Computed values

Mg3HgO4 (space group Pmn21), (210) surface | r²SCAN | surface formation energy 1.2 J/m²
Ni₂Cu(101̄0) slab (space group P3̄m1, No. 164) | r²SCAN | surface formation energy 2.2 J/m²
V₃O₄(101̄) slab (space group P2/c, No. 13) | r²SCAN | surface formation energy 1.2 J/m²
Co₃MoN₄(110) slab (space group P4̄3m, No. 215) | r²SCAN | surface formation energy 1.6 J/m²
Cr2B (space group I4/mcm), (321) surface, no spin | r²SCAN | surface formation energy 3.9 J/m²
Ti₃W₂B₄C₃(101̄4) slab (space group P6̄m2, No. 187) | r²SCAN | surface formation energy 2.8 J/m²
Cs₂CaTe₂(010) slab (space group Ibam, No. 72) | r2SCAN+rVV10 | surface formation energy 0.2 J/m²
V₅Pd₂Au₄(105) slab (space group I4/mmm, No. 139) | r²SCAN | surface formation energy 1.7 J/m²
K₈Ag₂WS₈(110) slab (space group C2, No. 5) | r²SCAN (remark: perhaps lowered by a distortion) | surface formation energy 0.3 J/m²
Na2SnTe2S (space group Cmc21), (100) surface | r2SCAN+rVV10 | surface formation energy 0.2 J/m²
NaBaTaReO₆(211) slab (space group F4̄3m, No. 216) | PBEsol | surface formation energy 1.4 J/m²
Ta3CoB3 (space group Cmcm), (113) surface | r²SCAN | surface formation energy 3.5 J/m²
C10H8 (space group P21/c), (20-1) surface | r2SCAN+rVV10 | surface formation energy 0.1 J/m²
Co₂Rh(013) slab (space group Pnma, No. 62) | r²SCAN | surface formation energy 2.4 J/m²
WTeO₆(101) slab (space group Imma, No. 74) | r²SCAN | surface formation energy 0.8 J/m²
FeNi₂Ge₃(120) slab (space group Pnma, No. 62) | r²SCAN | surface formation energy 1.6 J/m²